r2SCAN-D4/SMD//B3LYP-D4 gives the cleavage of the Si–Si bond in the Si cluster model SiH2(SiH3)-SiH3 by aqueous F⁻ (1 further explicit water, etchant at 1 mol/L, associative path) (remark: this method missed its lab check; rough, as its top isn't a saddle; with so few waters the separated reactants lie too high, so the etchant seems too reactive) a ΔG‡ at 25 °C (maximum rise in G from the reactants or any prior minimum) of 64.6 kJ/mol and a lg(k/s⁻¹) per bond from Eyring theory at 25 °C and c(etchant) = 1 mol/L of 1.5. DLPNO-CCSD(T)/CBS//B3LYP-D4 plus ωB97M-V/SMD solvation gives the aqueous cleavage of the Si-Si bond of SiH2-SiH2 in the ring SiH2(SiH2)3 (a cluster model of amorphous silicon) by HF (3 additional explicit H₂O, etchant at 1 mol L⁻¹, associative reaction path) (remark: this method missed its lab check) a ΔG‡ at 25 °C (maximum rise in G from the reactants or any prior minimum) of 86.9 kJ/mol and a lg(k/s⁻¹) per bond from Eyring theory at 25 °C and c(etchant) = 1 mol/L of -2.4. ωB97M-V/SMD//B3LYP-D4 gives water-induced Si–Cl bond scission in the SiH(SiH3)2–Cl cluster model of post-halogen-etch Si in aqueous media (associative pathway in pure water, 3 extra explicit H2O) (remark: this method missed its lab check; rough, as its top isn't a saddle) a ΔG‡ at 25 °C (maximum rise in G from the reactants or any prior minimum) of 27.4 kJ/mol and a log10 of the Eyring rate constant per bond (s⁻¹) in pure water at 25 °C of 8.0. r2SCAN-D4/SMD//B3LYP-D4 predicts that the reaction GeH(SiH3)2-H + F⁻ (Ge-H cleavage, aqueous, SiGe cluster model) (1 M etchant, +3 explicit H2O, direct reaction, no adduct formed) (remark: this method missed its lab check; ωB97M-V's barriers for Ge and SiGe are far above those from measured etch rates) has a ΔG‡ at 25 °C (maximum rise in G from the reactants or any prior minimum) of 179.8 kJ/mol and a lg(k/s⁻¹) per bond from Eyring theory at 25 °C and c(etchant) = 1 mol/L of -18.7. PBE0-D3(BJ)/SMD//B3LYP-D4 predicts that the aqueous cleavage of the Si-B bond of Si(OH)3-BH3⁻ (a cluster model of boron-doped silicon) by water (microsolvated by 3 additional waters, in pure water, direct adduct-free channel, not the lowest channel located) (remark: this method missed its lab check) has a ΔG‡ at 25 °C (maximum rise in G from the reactants or any prior minimum) of 128.8 kJ/mol. PBE0-D3(BJ)/SMD//B3LYP-D4 gives NH3-induced cleavage of the Si–H bond in a Si(OSiH3)3-H cluster representing native silicon oxide in water (3 additional explicit waters, etchant concentration 1 mol/L, associative mechanism, alternative to the lowest-energy path located) (remark: this method missed its lab check) a ΔG‡ at 25 °C (maximum rise in G from the reactants or any prior minimum) of 130.8 kJ/mol. ωB97M-V/C-PCM//B3LYP-D4 predicts that the aqueous cleavage of the Si-F bond of Si(OSiH3)(OH)2-F (a cluster model of fluorinated SiO2) by water (helped by HF) (3 further explicit waters, etchant at 1 mol/L, associative path) (remark: this method missed its lab check) has a ΔG‡ at 25 °C (maximum rise in G from the reactants or any prior minimum) of 87.3 kJ/mol and a lg(k/s⁻¹) per bond from Eyring theory at 25 °C and c(etchant) = 1 mol/L of -2.5. ωB97M-V/C-PCM//B3LYP-D4 gives the aqueous cleavage of the Si-Si bond of SiH2(OH)-SiH2CH3 (a cluster model of carbon-doped silicon) by OH⁻ (3 additional explicit waters, etchant concentration 1 mol/L, associative mechanism, alternative to the lowest-energy path located) (remark: this method missed its lab check) a ΔG‡ at 25 °C (maximum rise in G from the reactants or any prior minimum) of 48.7 kJ/mol. LC-ωPBE-D3(BJ)/SMD//B3LYP-D4 gives the aqueous-phase reaction of HF2⁻ and NH4⁺ with the silicon cluster model SiH2(SiH3)-SiH3 that breaks the Si–Si bond (extra explicit H2O: 3, etchant: 1 M and preassociated, path: direct, adduct-free, not the lowest found) (remark: this method missed its lab check) a ΔG‡ at 25 °C (maximum rise in G from the reactants or any prior minimum) of 117.9 kJ/mol. LC-ωPBE-D3(BJ)/SMD//B3LYP-D4 predicts that the aqueous cleavage of the Si-Si bond of SiH3-SiH3 (a cluster model of silicon) by HO2⁻ (keeping its O-O bond) (3 additional explicit H₂O, etchant at 1 mol L⁻¹, associative reaction path) (remark: this method missed its lab check) has a ΔG‡ at 25 °C (maximum rise in G from the reactants or any prior minimum) of 75.2 kJ/mol and a lg(k/s⁻¹) per bond from Eyring theory at 25 °C and c(etchant) = 1 mol/L of -0.4. ωB97M-V/SMD//B3LYP-D4 gives the Ge(SiH3)2(OH)-H + HO2⁻ reaction (Ge-H oxidation in water, cluster model of SiGe) (with 3 extra water molecules treated explicitly, 1 mol L⁻¹ etchant, oxidation via a multistep mechanism) (remark: this method missed its lab check; probably too high, as this functional overestimates saddles with a long O-O bond; ωB97M-V's barriers for Ge and SiGe are far above those from measured etch rates) a ΔG‡ at 25 °C (maximum rise in G from the reactants or any prior minimum) of 115.9 kJ/mol, a lg(k/s⁻¹) per bond from Eyring theory at 25 °C and c(etchant) = 1 mol/L of -7.5 and a common logarithm of the per-bond second-order rate constant k2 in L mol⁻¹ s⁻¹ (Eyring theory, 25 °C, infinite dilution) of -7.5. ωB97M-V/SMD//B3LYP-D4 gives the cleavage of the Si–N bond by HF in water for the Si(OH)3-NHSi(CH3)3 cluster model of SiCN (3 additional explicit H₂O, etchant at 1 mol L⁻¹, associative reaction path) (remark: this method missed its lab check; ωB97M-V's Si-N barriers are far below those from measured etch rates) a ΔG‡ at 25 °C (maximum rise in G from the reactants or any prior minimum) of 23.3 kJ/mol, a lg(k/s⁻¹) per bond from Eyring theory at 25 °C and c(etchant) = 1 mol/L of 8.7 and a common logarithm of the per-bond second-order rate constant k2 in L mol⁻¹ s⁻¹ (Eyring theory, 25 °C, infinite dilution) of 8.7. ωB97M-V/SMD//B3LYP-D4 gives the aqueous cleavage of the Si-O bond of Si(OH)2F-OSi(OH)3 (a cluster model of SiO2) by NH2OH (by its O) (3 further explicit waters, etchant at 1 mol/L, an alternative to the lowest path found, associative path) (remark: this method missed its lab check) a ΔG‡ at 25 °C (maximum rise in G from the reactants or any prior minimum) of 73.6 kJ/mol. ωB97M-V/C-PCM//B3LYP-D4 predicts that the aqueous cleavage of the Si-O bond of Si(OH)3-OSiH3 (a cluster model of SiO2) by NH3 (3 further explicit waters, etchant at 1 mol/L, associative path) (remark: this method missed its lab check) has a ΔG‡ at 25 °C (maximum rise in G from the reactants or any prior minimum) of 115.0 kJ/mol and a lg(k/s⁻¹) per bond from Eyring theory at 25 °C and c(etchant) = 1 mol/L of -7.3. ωB97M-V/C-PCM//B3LYP-D4 gives the aqueous cleavage of the Si-Si bond of Si(OSiH3)2(SiH3)-SiH3 (a cluster model of silicon under its native oxide) by water (alternative associative route rather than the lowest found, in neat water with 3 additional explicit waters) (remark: this method missed its lab check) a ΔG‡ at 25 °C (maximum rise in G from the reactants or any prior minimum) of 107.6 kJ/mol. LC-ωPBE-D3(BJ)/SMD//B3LYP-D4 predicts that the aqueous cleavage of the Si-H bond of SiH(SiH3)2-H (a cluster model of silicon) by OH⁻ (no further explicit waters, etchant at 1 mol/L, associative path) (remark: this method missed its lab check; with so few waters the separated reactants lie too high, so the etchant seems too reactive) has a ΔG‡ at 25 °C (maximum rise in G from the reactants or any prior minimum) of 32.9 kJ/mol and a lg(k/s⁻¹) per bond from Eyring theory at 25 °C and c(etchant) = 1 mol/L of 7.0.